DFT results

silver lithium scandium chloride Ag2LiScCl6 (space group Fm-3m); TASK; hole effective mass mh* harmonically averaged over directions 1.390 m_0
indium gallium aluminum nitride InGa3Al2N6 (space group P3m1), +2.25% equibiaxial strain in (0001), other strain components zero; DFT (PBE); hole effective mass mh* harmonically averaged over directions 0.680 m_0; ΔE vs. the undeformed cell 14.38 meV per atom; ⟨σ∥⟩ (tension positive) 8.244 GPa
Ge3N8Si3 (space group Cc), +2.4% (001) biaxial strain; DFT (LDA) (remark: doubtful); hole effective mass mh* harmonically averaged over directions 1.286 m_0
lead zirconium tin oxide Pb2ZrSnO6 (space group Fm-3m); DFT (PBEsol) (remark: doubtful); hole effective mass mh* harmonically averaged over directions 0.768 m_0